First-principles data

- Ti4C2SbP [P-6m2]: HISS DOS within ~0.2 eV of EF 0.392 states/eV per atom
- Sc3Ni2Hg [P4/mmm]: rMS-RPBEl DOS within ~0.2 eV of EF 0.670 states/eV per atom
- ScSi [Pnma]: r²SCAN DOS within ~0.2 eV of EF 0.456 states/eV per atom, G_Hill 79.69 GPa, modulus of elasticity (Hill average) 191.4 GPa, VRH Poisson's ratio 0.201, longitudinal wave velocity of the polycrystalline aggregate 7.976 km s⁻¹, S-wave velocity of the polycrystalline material 4.878 km s⁻¹
- HfZnNiAl [F-43m]: HSE06 DOS within ~0.2 eV of EF 0.288 states/eV per atom, mean carrier speed at the Fermi energy 7.869 10⁵ m/s
- TaNiGe [P-6m2]: r2SCAN+rVV10 DOS within ~0.2 eV of EF 0.563 states/eV per atom, mean carrier speed at the Fermi energy 2.459 10⁵ m/s
- Hf2O [P-3m1], using the Ti2O cell parameters: LDA DOS within ~0.2 eV of EF 0.251 states/eV per atom, mean carrier speed at the Fermi energy 5.665 10⁵ m/s
- ScWV4 [F-43m]: optB88-vdW (remark: doubtful: the average over energy may be far from the value at the Fermi level itself, and can even change the other way) DOS within ~0.2 eV of EF 1.856 states/eV per atom
- Si2CGe [P-4m2]: WC DOS within ~0.2 eV of EF 0.093 states/eV per atom